Computed values

r2SCAN+rVV10 gives the reaction Si-C + H2S → Si-SH + H-C of one molecule with one Si-C bond in a-SiCN:H (39 at.% H, Si36N22C28H54) (at one 1.85 Å bond picked as typical, with the attacked Si bonded to 1 H, 1 N and 2 C, and the leaving C to 1 H and 3 Si at angles of 106°, 110° and 116° to the bond, in the product) (remark: the glass is a bond-switching model) a Bader charge of the attacked Si of 2.75 e, a Bader charge of the leaving C of -1.42 e, a Bader charge of the molecule's S of -0.62 e and a Bader charge of the transferred H of -0.04 e. r2SCAN+rVV10 predicts that the reaction Si-CH3 + CH3OH → Si-OCH3 + CH4 of one molecule with one Si-CH3 bond in organosilicate glass (SiCOH) with two methyl groups to three Si (modelled as Si27C18O45H54) (at one 1.83 Å bond picked as typical, with the attacked Si bonded to 3 O and 1 C, and the leaving C to 3 H and 1 Si at angles of 108°, 111° and 113° to the bond, with the molecule beside it, before it reacts) (remark: the glass is a bond-switching model) has a Bader charge of the attacked Si of 3.15 e, a Bader charge of the leaving C of -0.74 e, a Bader charge of the molecule's O of -1.16 e and a Bader charge of the transferred H of 0.59 e. r2SCAN+rVV10 predicts that the reaction Si-Si + HF → Si-F + H-Si of one molecule with one Si-Si bond in hydrogenated amorphous silicon carbide (SiC:H) with 42% H (modelled as Si40C44H60) (at one 2.21 Å bond picked as typical, with the attacked Si bonded to 1 H, 2 C and 1 Si, and the leaving Si to 3 C and 1 Si at angles of 88°, 100° and 115° to the bond, in the product) (remark: the glass is a bond-switching model; other bonds change too; the attacked bond doesn't fully break) has a Bader charge of the attacked Si of 2.84 e, a Bader charge of the leaving Si of 2.71 e, a Bader charge of the molecule's F of -0.87 e and a Bader charge of the transferred H of -0.74 e.